* BaB2O4 (R3c), -1% uniaxial strain along [0001]: DFT (r2SCAN) minimum optical phonon frequency ω_min at the Γ point (imaginary modes negative) 57.15 cm⁻¹, one-third of the trace of the high-frequency dielectric tensor 2.704, static refractive index n(0) averaged over directions 1.644, optical birefringence (extraordinary minus ordinary) -0.117 [measured: unstrained BaB2O4 (R3c): refractive index 1.67 (single crystal); unstrained BaB2O4 (β, R3c): size of the birefringence 0.11]
* Bi9Se4S2 (P-1): PET-OMAD-S (machine-learned potential) minimum optical phonon frequency ω_min at the Γ point (imaginary modes negative) 31.08 cm⁻¹
* C8H6O4 (P-1), at 4 GPa: HSE06+D3(BJ) minimum optical phonon frequency ω_min at the Γ point (imaginary modes negative) 83.22 cm⁻¹
* trigonal Sn3S5Te (P31m): PET-MAD-S 1.6+D3(BJ) (machine-learned potential) minimum optical phonon frequency ω_min at the Γ point (imaginary modes negative) 65.19 cm⁻¹
* TiMoCo10 (R-3): SevenNet-l3i5 (machine-learned potential) minimum optical phonon frequency ω_min at the Γ point (imaginary modes negative) 71.08 cm⁻¹
* tetragonal Ti8Ni3Ag intermetallic (P4/mmm): DFT (PBEsol) minimum optical phonon frequency ω_min at the Γ point (imaginary modes negative) 57.64 cm⁻¹
* hexagonal FeZn2Al6 intermetallic (P-62m): PET-OMat-S (machine-learned potential) minimum optical phonon frequency ω_min at the Γ point (imaginary modes negative) 77.30 cm⁻¹
* carbon dioxide phase III, +1.5% equibiaxial strain in (010): HSE06+D3 minimum optical phonon frequency ω_min at the Γ point (imaginary modes negative) 49.51 cm⁻¹